## Sn2Ni3Cu2 in Cm, #8, +1.5% shear strain between [100] and [010]
DFT (PBEsol) results
density of states within about 0.2 eV of the Fermi level: 0.637 states/eV per atom
energy relative to the unstrained cell: 0.247 meV/atom
shear stress: 0.365 GPa

## PtRhLaSi2 in P4/nmm, #129
DFT-LDA results
density of states within about 0.2 eV of the Fermi level: 0.423 states/eV per atom